First-principles data

PBEsol on HSE06 geometries predicts that the Y(Hf)–F(O) complex in ferroelectric orthorhombic HfO₂ (charge +1, spin 1/2, on the O site with 3 Hf at a mean 2.10 Å, about C1 symmetry, nucleus: Y with 6 O at 2.19 to 2.36 Å and 1 F at 2.20 Å, part of the defect, 2.36 Å from the atom with the most spin) (remark: the electron may be partly the host's own) has a net spin on the atom (in its Voronoi cell) of -0.002 electrons.